Calculated properties

## O vacancy in a-InGaZnO4 (quench rate 270 K/ps), 168-atom supercell, sample 7, E_F at the CBM, referenced to ½O2
HISS results
remark: a learned potential made the glass; not checked against measurements
ΔE_f of the most stable configuration among the sites, q = 0: 2.87 eV